First-principles data

Crystal; Symmetry; Method; Remark; Result
C12H10Cl2NNaO5; P-1; r²SCAN+rVV10; -; calculated minimum vertical gap between the valence and conduction bands 1.58 eV
Fr2AmO3; Cmc21; HSE06; -; calculated minimum vertical gap between the valence and conduction bands 2.05 eV
K3Gd(PO4)2; P2_1/m; HSE06; -; calculated minimum vertical gap between the valence and conduction bands 6.88 eV
sodium lanthanum beryllium hydride NaLaBe2H8; P-3; HSE06; -; "calculated minimum vertical gap between the valence and conduction bands 4.53 eV; calculated energy gap including spin-orbit interaction 4.43 eV"
Ca4VF10; C2/m; HSE06; -; calculated minimum vertical gap between the valence and conduction bands 3.86 eV
NiFeCl6; C2/m; HSE06; -; calculated minimum vertical gap between the valence and conduction bands 1.74 eV
strontium manganese molybdenum nitride Sr2MnMoN4; Pmmn; HSE06; -; calculated minimum vertical gap between the valence and conduction bands 2.20 eV
Na2CdOTe; P4/mmm; HSE06; -; "calculated minimum vertical gap between the valence and conduction bands 0.53 eV; calculated energy gap including spin-orbit interaction 0.43 eV; calculated spin-orbit-corrected direct band-gap energy 0.49 eV"
lithium lanthanum samarium selenide Li3LaSm2Se6; C2/m; HSE06; 4f levels left out; calculated minimum vertical gap between the valence and conduction bands 2.78 eV
NaLiUCl6; P-31c; HSE06; -; calculated minimum vertical gap between the valence and conduction bands 3.30 eV
sodium uranium hafnium telluride Na2U2HfTe6; C2/m; HSE06; -; calculated minimum vertical gap between the valence and conduction bands 0.72 eV
sodium thallium uranium sulfide NaTl3U2S6; C2/m; HSE06; -; calculated minimum vertical gap between the valence and conduction bands 1.98 eV